Calculated properties

According to r2SCAN, the Rh interstitial in monoclinic HfO2 (P21/c) (charge +3, atom: O with 1 Rh at 2.02 Å and 3 Hf at 2.13 to 2.22 Å, 2.0 Å from the defect) has a ground-state Bader charge of O of -1.19 e and a change in O Bader charge relative to the perfect crystal of 0.10 e. At the r2SCAN level, Si on Ga's site next to a vacancy of O in InGaZnO4 (P2/m) (Ga and Zn ordered in rows, charge +1, on the O site with 2 Ga at 1.88 to 2.15 Å and 2 Zn at 1.97 Å) (remark: the vacancy's electrons may be shared out unevenly) shows a Bader charge on a single O atom at 3.3 Å from the defect centre of -1.29 e, a mean Bader charge per atom for 2 Ga atoms lying 3.4 Å from the defect center of 1.93 e, a mean Bader charge per atom for 3 O atoms lying 3.4 Å from the defect center of -1.29 e and a mean Bader charge per atom for 3 O atoms lying 4.1 Å from the defect center of -1.29 e. At the r2SCAN level, a Sn-on-Zr substitution in baddeleyite (ZrO2) (charge -2, atom: O with 2 Zr at 1.99 to 2.10 Å and 1 Sn at 2.17 Å, 2.2 Å from the defect) shows a ground-state Bader charge of O of -1.29 e and a change in O Bader charge relative to the perfect crystal of 0.01 e. According to r2SCAN, Ge on Al's site in alpha-Al2O3 (R-3c) (charge +1, atom: O with 1 Ge at 1.85 Å and 3 Al at 1.89 to 2.02 Å, 1.8 Å from the defect) has a ground-state Bader charge of O of -1.54 e and a change in O Bader charge relative to the perfect crystal of 0.14 e. According to r2SCAN, a vacancy–F defect pair (V_Zr–F_O) in HfZrO4 (Pc) (polar orthorhombic phase, Hf and Zr in alternate (001) planes, charge -1, on the O site with 2 Hf at 2.04 to 2.13 Å and 1 Zr at 2.17 Å, atom: O with 1 O at 1.49 Å and 1 Hf at 2.12 Å, 1.7 Å from the defect) has a ground-state Bader charge of O of -0.63 e and a change in O Bader charge relative to the perfect crystal of 0.69 e. At the r2SCAN level, interstitial O in Co (Fm-3m) (108-site supercell) shows an O Bader charge of -1.16 e, a shortest oxygen-cobalt distance of 1.93 Å, a number of nearest neighbors of the O atom of 6, a relaxation volume ΔV_rel of 9.8 Å³ and an isotropic part of the elastic dipole tensor of 12.8 eV. According to r2SCAN, an O vacancy in alpha-quartz SiO2 (P3221) (charge +2, atom: O with 3 Si at 1.77 to 1.81 Å, 1.8 Å from the defect) has a ground-state Bader charge of O of -1.65 e and a change in O Bader charge relative to the perfect crystal of -0.03 e. According to r²SCAN on r²SCAN+rVV10 geometries, a surface O atom (bonded to Si, and to Hf of the adsorbate; level with the adsorbate-free surface's top heavy atom; one of 2 alike) beside the adsorbed product of the step O-H* + O-Hf(NEtMe)3* → (O)2Hf(NEtMe)2* + HNEtMe (earlier: Hf(NEtMe)4 binds at O-H and loses NEtMe as HNEtMe) on Si(100)-2×1 surface saturated with H–Si–Si–OH dimers, all oriented the same way within a row (coverage 0.85 × 10¹⁴ cm⁻²) (remark: the product may have lower forms) has a Bader charge on O in the ground state of -1.47 e, a Bader charge on O in the core-hole state, including the charge of the hole of -0.87 e and a range (max − min) of O 1s shifts over like atoms in the initial-state approximation of 0.06 eV. According to r2SCAN, Cd on Ga's site in beta-Ga2O3 (C2/m) (charge -1, on the Ga site with 6 O at 1.94 to 2.07 Å, atom: O with 2 Ga at 1.80 Å and 1 Cd at 2.14 Å, 2.1 Å from the defect) has a ground-state Bader charge of O of -1.29 e and a change in O Bader charge relative to the perfect crystal of 0.01 e. At the r²SCAN on r²SCAN+rVV10 geometries level, an O atom (in Cl3MoO; bonded to Mo) of reacted MoOCl4 (split into Cl3MoO (on O and Ru) and Cl (on Ru)) on O-precovered Ru(0001) (0.25 ML, hcp sites, 2×2) (coverage 0.99 × 10¹⁴ cm⁻²) (remark: other products may be lower) shows a Bader charge on O in the ground state of -0.76 e, a Bader charge on O in the core-hole state, including the charge of the hole of -0.56 e and a gain in QTAIM electron population of the adsorbate due to the core hole (exaggerates the charge transfer) of 0.88. At the r2SCAN level, Sb on La's site in hexagonal La2O3 (P-3m1) (charge +2, on the O site with 4 La at 2.37 to 2.45 Å) shows a Bader charge on a single O atom at 1.6 Å from the defect centre of -1.34 e, a mean Bader charge per atom for 3 O atoms lying 2.1 Å from the defect center of -1.34 e, a mean Bader charge per atom for 3 La atoms lying 2.6 Å from the defect center of 2.10 e, a mean Bader charge per atom for 3 O atoms lying 3.7 Å from the defect center of -1.37 e, a mean Bader charge per atom for 3 O atoms lying 3.8 Å from the defect center of -1.41 e and a Bader charge on a single La atom at 4.2 Å from the defect centre of 2.10 e.